Pt2Cu2Ge (#166); r2SCAN meta-GGA; zz component of the Cu electric-field-gradient tensor in its principal axis system 3.98 ×10²¹ V/m²; asymmetry parameter of the electric field gradient at Cu 0.00; Cu quadrupolar coupling magnitude 21.2 MHz; highest NQR transition frequency for Cu 10.6 MHz; zz component of the Ge electric-field-gradient tensor in its principal axis system 7.33 ×10²¹ V/m²; asymmetry parameter of the electric field gradient at Ge 0.00
K3Hg2Cl2F5 (#139); r2SCAN meta-GGA; avg. Bader vol. (K) 21.2 Å³; avg. Bader vol. (Hg) 17.6 Å³; avg. Bader vol. (Cl) 35.8 Å³; avg. Bader vol. (F) 16.0 Å³